First-principles data

Task: estimate the PET-OMat-S (machine-learned potential) result for the AlGa2P3 (100) surface in Imm2 (7.7-Å-thick slab).
Answer: surface energy 0.80 J/m²

Task: estimate the PBE result for the ordered Sc0.5Al0.5N (110) surface in P4/mmm (8.5-Å-thick slab) (remark: doubtful: it includes the strain energy of another functional's geometry).
Answer: surface energy 0.88 J/m²

Q: What does PET-OMat-S (machine-learned potential) give for the GaAl2P2As (010) surface in Imm2 (17.6-Å-thick slab)?
A: The surface energy is 0.91 J/m².

Task: estimate the PBEsol result for the (100) surface of NbWGe2Si2 in C2/m (16.3 Å film).
Answer: surface energy 1.95 J/m²

Task: estimate the LDA result for the (11-20) surface of Ba2N in R-3m (3.9 Å film).
Answer: surface energy 0.53 J/m²

Task: estimate the WC result for the zinc blende aluminum nitride (110) surface (7.8-Å-thick slab).
Answer: surface energy 2.43 J/m²

Task: estimate the PET-OMat-S (machine-learned potential) result for the hexagonal rhenium diboride (10-10) surface in P6_3/mmc (7.6-Å-thick slab).
Answer: surface energy 3.10 J/m²

Task: estimate the rigid-ion Morse (force field) result for the (001) surface of SrMgO2 in Pnma (5.4 Å film).
Answer: surface energy 1.07 J/m²

Q: What does PET-OMAD-S+D3(BJ) (machine-learned potential) give for the ordered Sc0.5In0.5N (110) surface in P4/mmm (9.0-Å-thick slab)?
A: The surface energy is 1.60 J/m².

Q: What does PET-OMat-S (machine-learned potential) give for the W2VSi6 (001) surface in Immm (9.5-Å-thick slab)?
A: The surface energy is 2.62 J/m².

Task: estimate the MEAM (force field) result for the α-titanium (0001) surface (13.9-Å-thick slab).
Answer: surface energy 2.03 J/m²
As measured, Ti (P63/mmc) has a mean surface energy of 1.7 J/m².

Q: What does rev-vdW-DF2 give for the NbTa2Si6 (001) surface in C222 (6.6-Å-thick slab) (remark: doubtful: it includes the strain energy of another functional's geometry)?
A: The surface energy is 2.66 J/m².